{"formula": "BaCaTe2", "sg": "R-3m", "xc": "r2SCAN+rVV10", "modulus of rigidity [GPa]": 22, "E-modulus [GPa]": 54}
{"formula": "Ba3Sc2MoO9", "sg": "P-3m1", "xc": "DFT (r2SCAN)", "modulus of rigidity [GPa]": 89, "E-modulus [GPa]": 220}
{"formula": "chalcopyrite BeSiN2", "sg": "I-42d", "xc": "DFT (r2SCAN)", "modulus of rigidity [GPa]": 188, "E-modulus [GPa]": 447}
{"formula": "Rh2AgZn3", "sg": "P4/mmm", "xc": "r2SCAN+rVV10", "modulus of rigidity [GPa]": 68, "E-modulus [GPa]": 178}
{"formula": "SrFe2O(PO4)2", "sg": "Pnma", "xc": "r2SCAN+U", "modulus of rigidity [GPa]": 39, "E-modulus [GPa]": 103}
{"formula": "Nb6PdGa", "sg": "Pm-3", "xc": "DFT (r2SCAN)", "modulus of rigidity [GPa]": 72, "E-modulus [GPa]": 191}
{"formula": "ErPdP", "sg": "Pnma", "xc": "DFT (r2SCAN)", "modulus of rigidity [GPa]": 68, "E-modulus [GPa]": 174}
{"formula": "Zr2PtAl3", "sg": "P63/mmc", "xc": "DFT (r2SCAN)", "modulus of rigidity [GPa]": 93, "E-modulus [GPa]": 229}
{"formula": "Hf3BN2", "sg": "Immm", "xc": "DFT (r2SCAN)", "modulus of rigidity [GPa]": 181, "E-modulus [GPa]": 434}
{"formula": "FeCo", "sg": "Fd-3m", "xc": "DFT (r2SCAN)", "modulus of rigidity [GPa]": 110, "E-modulus [GPa]": 279}
{"formula": "Y6GaSe2S3", "sg": "C2/m", "xc": "r2SCAN+rVV10", "modulus of rigidity [GPa]": 54, "E-modulus [GPa]": 134}
{"formula": "Pd2CuAl4", "sg": "P4/mmm", "xc": "r2SCAN+rVV10", "modulus of rigidity [GPa]": 54, "E-modulus [GPa]": 143}
{"formula": "α-ThSi2-type LaGe2", "xc": "DFT (r2SCAN)", "modulus of rigidity [GPa]": 18, "E-modulus [GPa]": 49}
{"formula": "UTc2Ni", "sg": "P4/mmm", "xc": "DFT (r2SCAN)", "modulus of rigidity [GPa]": 86, "E-modulus [GPa]": 229}
{"formula": "CdGa4Bi4S", "sg": "R3m", "xc": "r2SCAN+rVV10", "modulus of rigidity [GPa]": 23, "E-modulus [GPa]": 60}
{"formula": "Ni3IrSi4", "sg": "Pm", "xc": "DFT (r2SCAN)", "modulus of rigidity [GPa]": 96, "E-modulus [GPa]": 247}
{"formula": "Sc3Hf4N8", "sg": "C2/m", "xc": "DFT (r2SCAN)", "modulus of rigidity [GPa]": 168, "E-modulus [GPa]": 403}
{"formula": "MnTi15S32", "sg": "Cm", "xc": "DFT (r2SCAN)", "modulus of rigidity [GPa]": 33, "E-modulus [GPa]": 81}
{"formula": "CaSiF6", "sg": "Fm-3m", "xc": "DFT (r2SCAN)", "modulus of rigidity [GPa]": 29, "E-modulus [GPa]": 76}
{"formula": "AuSc7In8F48", "sg": "R-3", "xc": "DFT (r2SCAN)", "modulus of rigidity [GPa]": 23, "E-modulus [GPa]": 45}
{"formula": "Hf4NiBi2", "sg": "I4/mcm", "xc": "DFT (r2SCAN)", "modulus of rigidity [GPa]": 45, "E-modulus [GPa]": 115}
{"formula": "PrIrGe", "sg": "Pnma", "xc": "DFT (r2SCAN)", "modulus of rigidity [GPa]": 50, "E-modulus [GPa]": 132}
{"formula": "BaAu2Zn2", "sg": "P4/nmm", "xc": "r2SCAN+rVV10", "modulus of rigidity [GPa]": 15, "E-modulus [GPa]": 42}
{"formula": "TlWCl6", "sg": "Cm", "xc": "DFT (r2SCAN)", "modulus of rigidity [GPa]": 4, "E-modulus [GPa]": 10}
{"formula": "Mn3RhN antiperovskite", "xc": "DFT (r2SCAN)", "modulus of rigidity [GPa]": 93, "E-modulus [GPa]": 233}
{"formula": "inverse perovskite Yb3SnO", "xc": "DFT (r2SCAN)", "modulus of rigidity [GPa]": 53, "E-modulus [GPa]": 126}
{"formula": "Fe2Pt3Al", "sg": "P4/mmm", "xc": "DFT (r2SCAN)", "modulus of rigidity [GPa]": 96, "E-modulus [GPa]": 251}
{"formula": "Zr3Ru4In", "sg": "R-3m", "xc": "DFT (r2SCAN)", "modulus of rigidity [GPa]": 89, "E-modulus [GPa]": 231}
{"formula": "Ta4GaSi", "sg": "I422", "xc": "DFT (r2SCAN)", "modulus of rigidity [GPa]": 131, "E-modulus [GPa]": 327}
{"formula": "Li3Mg", "sg": "Pmm2", "xc": "r2SCAN+rVV10", "modulus of rigidity [GPa]": 8, "E-modulus [GPa]": 21}
{"formula": "Ca3Ni4Ga4", "sg": "I-43m", "xc": "DFT (r2SCAN)", "modulus of rigidity [GPa]": 41, "E-modulus [GPa]": 107}
{"formula": "ZnAlSbTe", "sg": "R3m", "xc": "r2SCAN+rVV10", "modulus of rigidity [GPa]": 29, "E-modulus [GPa]": 73}